{"compound": "single gas-phase pair of neutral K and Se atoms", "system": "in the lowest electronic state located", "method": "scalar-relativistic r²SCAN", "highest occupied orbital energy (0.2 Å apart) [eV]": -4.62, "highest occupied orbital energy (0.25 Å apart) [eV]": -5.29, "highest occupied orbital energy (0.3 Å apart) [eV]": -5.18, "highest occupied orbital energy (0.35 Å apart) [eV]": -5.06, "highest occupied orbital energy (0.4 Å apart) [eV]": -4.97, "highest occupied orbital energy (0.45 Å apart) [eV]": -4.03}
{"compound": "single gas-phase pair of neutral H and Cd atoms", "system": "in the lowest electronic state located", "method": "scalar-relativistic r²SCAN", "highest occupied orbital energy (0.05 Å apart) [eV]": -3.11, "highest occupied orbital energy (0.07 Å apart) [eV]": -3.11, "highest occupied orbital energy (0.1 Å apart) [eV]": -3.12, "highest occupied orbital energy (0.125 Å apart) [eV]": -3.13, "highest occupied orbital energy (0.15 Å apart) [eV]": -3.14, "highest occupied orbital energy (0.2 Å apart) [eV]": -3.14}
{"compound": "single gas-phase pair of neutral Nb and Re atoms", "system": "in the lowest electronic state located", "method": "scalar-relativistic r²SCAN", "highest occupied orbital energy (0.35 Å apart) [eV]": -5.31, "highest occupied orbital energy (0.4 Å apart) [eV]": -1.98, "highest occupied orbital energy (0.45 Å apart) [eV]": -2.64, "highest occupied orbital energy (0.5 Å apart) [eV]": -2.80, "highest occupied orbital energy (0.6 Å apart) [eV]": -2.68, "highest occupied orbital energy (0.7 Å apart) [eV]": -2.59}
{"compound": "an isolated pair of neutral Sc and Ru atoms", "system": "lowest electronic state found", "method": "scalar-relativistic r²SCAN", "highest occupied orbital energy (0.6 Å apart) [eV]": -2.19, "highest occupied orbital energy (0.7 Å apart) [eV]": -3.05, "highest occupied orbital energy (0.8 Å apart) [eV]": -3.29, "highest occupied orbital energy (0.9 Å apart) [eV]": -3.21, "highest occupied orbital energy (1 Å apart) [eV]": -3.14, "highest occupied orbital energy (1.1 Å apart) [eV]": -3.04}
{"compound": "isolated neutral Co–Co diatomic system", "system": "in the lowest electronic state located", "method": "scalar-relativistic r²SCAN", "highest occupied orbital energy (2 Å apart) [eV]": -4.37}
{"compound": "single gas-phase pair of neutral Cu and Ba atoms", "system": "in the lowest electronic state located", "method": "scalar-relativistic r²SCAN", "highest occupied orbital energy (2.2 Å apart) [eV]": -2.80, "highest occupied orbital energy (2.4 Å apart) [eV]": -2.85}
{"compound": "an isolated pair of neutral Rh and Ir atoms", "system": "lowest electronic state found", "method": "scalar-relativistic r²SCAN", "highest occupied orbital energy (0.4 Å apart) [eV]": -4.66, "highest occupied orbital energy (0.45 Å apart) [eV]": -4.17, "highest occupied orbital energy (0.5 Å apart) [eV]": -3.84, "highest occupied orbital energy (0.6 Å apart) [eV]": -4.29, "highest occupied orbital energy (0.7 Å apart) [eV]": -4.49, "highest occupied orbital energy (0.8 Å apart) [eV]": -4.22}
{"compound": "single gas-phase pair of neutral H and Ne atoms", "system": "in the lowest electronic state located", "method": "scalar-relativistic r²SCAN", "highest occupied orbital energy (0.05 Å apart) [eV]": -3.04, "highest occupied orbital energy (0.07 Å apart) [eV]": -3.01, "highest occupied orbital energy (0.1 Å apart) [eV]": -2.99, "highest occupied orbital energy (0.125 Å apart) [eV]": -2.98, "highest occupied orbital energy (0.15 Å apart) [eV]": -2.98, "highest occupied orbital energy (0.2 Å apart) [eV]": -2.99}
{"compound": "single gas-phase pair of neutral Cl and Os atoms", "system": "in the lowest electronic state located", "method": "scalar-relativistic r²SCAN", "highest occupied orbital energy (0.3 Å apart) [eV]": -5.75, "highest occupied orbital energy (0.35 Å apart) [eV]": -5.53, "highest occupied orbital energy (0.4 Å apart) [eV]": -5.31, "highest occupied orbital energy (0.45 Å apart) [eV]": -5.36, "highest occupied orbital energy (0.5 Å apart) [eV]": -5.59, "highest occupied orbital energy (0.6 Å apart) [eV]": -5.82}
{"compound": "single gas-phase pair of neutral Ge and Cd atoms", "system": "in the lowest electronic state located", "method": "scalar-relativistic r²SCAN", "highest occupied orbital energy (0.3 Å apart) [eV]": -4.62, "highest occupied orbital energy (0.4 Å apart) [eV]": -4.06, "highest occupied orbital energy (0.45 Å apart) [eV]": -6.62, "highest occupied orbital energy (0.5 Å apart) [eV]": -6.79, "highest occupied orbital energy (0.6 Å apart) [eV]": -6.11, "highest occupied orbital energy (0.7 Å apart) [eV]": -6.51}
{"compound": "single gas-phase pair of neutral N and Cu atoms", "system": "in the lowest electronic state located", "method": "scalar-relativistic r²SCAN", "highest occupied orbital energy (1.5 Å apart) [eV]": -5.94}
{"compound": "an isolated pair of neutral Cr and Br atoms", "system": "lowest electronic state found", "method": "scalar-relativistic r²SCAN", "highest occupied orbital energy (1.2 Å apart) [eV]": -4.47, "highest occupied orbital energy (1.3 Å apart) [eV]": -4.34, "highest occupied orbital energy (1.4 Å apart) [eV]": -4.23, "highest occupied orbital energy (1.5 Å apart) [eV]": -4.21, "highest occupied orbital energy (1.6 Å apart) [eV]": -4.25, "highest occupied orbital energy (1.8 Å apart) [eV]": -4.49}
{"compound": "an isolated pair of neutral Ru and In atoms", "system": "lowest electronic state found", "method": "scalar-relativistic r²SCAN", "highest occupied orbital energy (2.4 Å apart) [eV]": -4.07}
{"compound": "single gas-phase pair of neutral Cu and Xe atoms", "system": "in the lowest electronic state located", "method": "scalar-relativistic r²SCAN", "highest occupied orbital energy (1.3 Å apart) [eV]": -3.25, "highest occupied orbital energy (1.4 Å apart) [eV]": -3.37, "highest occupied orbital energy (1.5 Å apart) [eV]": -3.45, "highest occupied orbital energy (1.6 Å apart) [eV]": -3.51, "highest occupied orbital energy (1.8 Å apart) [eV]": -3.62, "highest occupied orbital energy (2 Å apart) [eV]": -3.74}
{"compound": "single gas-phase pair of neutral Mg and Br atoms", "system": "in the lowest electronic state located", "method": "scalar-relativistic r²SCAN", "highest occupied orbital energy (1.2 Å apart) [eV]": -3.39, "highest occupied orbital energy (1.3 Å apart) [eV]": -3.65, "highest occupied orbital energy (1.4 Å apart) [eV]": -3.87, "highest occupied orbital energy (1.5 Å apart) [eV]": -4.03, "highest occupied orbital energy (1.6 Å apart) [eV]": -4.16, "highest occupied orbital energy (1.8 Å apart) [eV]": -4.39}
{"compound": "single gas-phase pair of neutral Cs and Os atoms", "system": "in the lowest electronic state located", "method": "scalar-relativistic r²SCAN", "highest occupied orbital energy (0.4 Å apart) [eV]": -3.76, "highest occupied orbital energy (0.45 Å apart) [eV]": -2.77, "highest occupied orbital energy (0.5 Å apart) [eV]": -2.55, "highest occupied orbital energy (0.6 Å apart) [eV]": -2.60, "highest occupied orbital energy (0.7 Å apart) [eV]": -3.94, "highest occupied orbital energy (0.8 Å apart) [eV]": -1.79}
{"compound": "single gas-phase pair of neutral Li and Ca atoms", "system": "in the lowest electronic state located", "method": "scalar-relativistic r²SCAN", "highest occupied orbital energy (2.2 Å apart) [eV]": -2.88, "highest occupied orbital energy (2.4 Å apart) [eV]": -2.62, "highest occupied orbital energy (2.6 Å apart) [eV]": -2.78, "highest occupied orbital energy (2.8 Å apart) [eV]": -2.82, "highest occupied orbital energy (3 Å apart) [eV]": -2.87}
{"compound": "an isolated pair of neutral Zn and Sb atoms", "system": "lowest electronic state found", "method": "scalar-relativistic r²SCAN", "highest occupied orbital energy (0.7 Å apart) [eV]": -1.84, "highest occupied orbital energy (0.8 Å apart) [eV]": -3.46, "highest occupied orbital energy (0.9 Å apart) [eV]": -6.53, "highest occupied orbital energy (1 Å apart) [eV]": -6.69, "highest occupied orbital energy (1.1 Å apart) [eV]": -6.31, "highest occupied orbital energy (1.2 Å apart) [eV]": -6.18}
{"compound": "single gas-phase pair of neutral Rb and Cd atoms", "system": "in the lowest electronic state located", "method": "scalar-relativistic r²SCAN", "highest occupied orbital energy (0.3 Å apart) [eV]": -4.04, "highest occupied orbital energy (0.35 Å apart) [eV]": -2.76, "highest occupied orbital energy (0.4 Å apart) [eV]": -2.63, "highest occupied orbital energy (0.45 Å apart) [eV]": -2.62, "highest occupied orbital energy (0.5 Å apart) [eV]": -3.63, "highest occupied orbital energy (0.6 Å apart) [eV]": -3.11}
{"compound": "single gas-phase pair of neutral Ti and Rh atoms", "system": "in the lowest electronic state located", "method": "scalar-relativistic r²SCAN", "highest occupied orbital energy (0.25 Å apart) [eV]": -4.18, "highest occupied orbital energy (0.3 Å apart) [eV]": -6.78, "highest occupied orbital energy (0.35 Å apart) [eV]": -6.24, "highest occupied orbital energy (0.4 Å apart) [eV]": -5.30, "highest occupied orbital energy (0.45 Å apart) [eV]": -2.68, "highest occupied orbital energy (0.5 Å apart) [eV]": -2.69}
{"compound": "an isolated pair of neutral Ne and Bi atoms", "system": "lowest electronic state found", "method": "scalar-relativistic r²SCAN", "highest occupied orbital energy (2 Å apart) [eV]": -3.82, "highest occupied orbital energy (2.2 Å apart) [eV]": -4.31, "highest occupied orbital energy (2.4 Å apart) [eV]": -4.71, "highest occupied orbital energy (2.6 Å apart) [eV]": -5.01, "highest occupied orbital energy (2.8 Å apart) [eV]": -5.21, "highest occupied orbital energy (3 Å apart) [eV]": -5.35}
{"compound": "an isolated pair of neutral Al and As atoms", "system": "lowest electronic state found", "method": "scalar-relativistic r²SCAN", "highest occupied orbital energy (1.8 Å apart) [eV]": -5.67, "highest occupied orbital energy (2 Å apart) [eV]": -5.44, "highest occupied orbital energy (2.2 Å apart) [eV]": -5.10}
{"compound": "single gas-phase pair of neutral Mn and Tl atoms", "system": "in the lowest electronic state located", "method": "scalar-relativistic r²SCAN", "highest occupied orbital energy (0.3 Å apart) [eV]": -2.63, "highest occupied orbital energy (0.35 Å apart) [eV]": -3.91, "highest occupied orbital energy (0.4 Å apart) [eV]": -4.62, "highest occupied orbital energy (0.45 Å apart) [eV]": -4.84, "highest occupied orbital energy (0.5 Å apart) [eV]": -5.09, "highest occupied orbital energy (0.6 Å apart) [eV]": -5.22}
{"compound": "single gas-phase pair of neutral Xe and Ir atoms", "system": "in the lowest electronic state located", "method": "scalar-relativistic r²SCAN", "highest occupied orbital energy (2.6 Å apart) [eV]": -5.12, "highest occupied orbital energy (2.8 Å apart) [eV]": -5.04}